Simulation summary

Calculations on the etch step F2(g) → F (on 2 La and 1 O) + F (on 3 La), with the surface's La-O formed (F2 breaking its F-F bond) on bare (0001) surface of hexagonal La2O3 (1.20 nm² cell) with r2SCAN+rVV10 yield a zero-point correction to the reaction energy (from the separated reactants to the product) of 0.04 eV.
With r2SCAN+rVV10, we obtain for the reaction O-AlMe(OiPr)* + O3 → O-Al(OiPr)(CH2-OOOH)* (oxidant's insertion; following O-H* + AlMe2(OiPr) → O-AlMe(OiPr)* + CH4; the grafted Al is bonded to one O and one OH of the surface) on hydroxylated α-Al2O3(0001), with 15.3 bridging OH per nm² (1.37 nm² cell) (remark: other bonds change too) a zero-point correction to the reaction energy (from the separated reactants to the product) of 0.16 eV.
With r2SCAN+rVV10, we obtain for the etch step (*O)3Si(OH) + HF(g) + NH3(g) → (*O)2SiF(OH) + *OH + NH3(g) (HF breaking the Si-O back bond, with NH3 as the proton's relay) on hydroxylated α-cristobalite SiO2(101) surface with a single-silanol density of 4.9 OH/nm² (1.63 nm² cell) a zero-point correction to the reaction energy (from the separated reactants to the separated products) of 0.12 eV.